Calculated properties

1. scheelite-type ReAgO4: DFT (r2SCAN) ε(0) 8
2. Ba2SiO4 [P21/m, No. 11]: DFT (r2SCAN) ε(0) 11
3. AlIn7P8 [F-43m, No. 216]: r2SCAN and r2SCAN+rVV10 ε(0) 12
4. MgAlO(PO4) [P21/c]: DFT (r2SCAN) ε(0) 5
5. CeSrN2 [R-3m, No. 166]: DFT (r2SCAN) ε(0) 61
6. lakargiite (ZrCaO3): DFT (r2SCAN) ε(0) 38; vs experiment: static permittivity 28 (perovskite, ceramic, approximate)
7. ZrO2 [Pnma, No. 62]: DFT (r2SCAN) ε(0) 17; vs experiment: ZrO2 (phase not stated): static permittivity 25
8. AlInZnTe4 [I-4, No. 82]: r2SCAN and r2SCAN+rVV10 ε(0) 11
9. Mn2Na2Se3 [C2/c, No. 15]: r2SCAN and HSE06 ε(0) 9
10. Y3LaO6 [C2, No. 5]: DFT (r2SCAN) ε(0) 14
11. Bi2YO4I [P4/mmm, No. 123]: DFT (r2SCAN) ε(0) 25
12. CrBeEr3S7 [P63, No. 173]: r2SCAN and PBEsol+U ε(0) 17
13. VZnSF5 [P-1, No. 2]: r2SCAN+U and PBEsol+U ε(0) 6
14. ReCaBa2O6 [P-1, No. 2]: PBEsol+U ε(0) 29
15. MoSrBa2O6 [I4/m, No. 87]: DFT (r2SCAN) (remark: has imaginary modes) ε(0) 31
16. SnF3 [Fm-3m, No. 225]: DFT (r2SCAN) (remark: has imaginary modes) ε(0) 9